rearranged form of bare C54-TiSi2(001), after adsorbing 7.7 H per nm², 1.57 nm² cell by r2SCAN+rVV10 (remark: a rebuilt layer, which a real surface needn't reach) → mean Bader charge (added H bonded to 1 Si and 1 Ti) -0.68 e, mean H-Ti bond length (added H bonded to 1 Si and 1 Ti) 1.928 Å, mean H-Si bond length (added H bonded to 1 Si and 1 Ti) 1.643 Å
copper (110) surface, bare before adsorption, with 8.4 × 10¹⁴ O atoms/cm² adsorbed, 0.72 nm² cell by r2SCAN+rVV10 (remark: a rebuilt layer, which a real surface needn't reach) → mean QTAIM (Bader) atomic charge of added O bonded to 4 Cu -1.10 e, d(O-Cu), mean for added O bonded to 4 Cu 1.918 Å